| formula | system | method | remark | ¹¹⁵In quadrupole coupling C_Q (eQV_zz/h) [MHz] | ηQ |
|---|---|---|---|---|---|
| amorphous phase of InGaZnO₄ (270 K/ps quench) | In atom (bonded to 5 O; 3.47 Å from the defect) at an O vacancy holding one H (charge +1; as H on metal; the missing O was bonded to 2 In and 2 Ga; nearest metals Ga at 1.9 Å, In at 2.2 Å, Ga at 2.6 Å, In at 2.8 Å and In at 3.5 Å) | r²SCAN | such values missed their lab check, which had only other elements; a learned potential made the glass | -221 | 0.54 |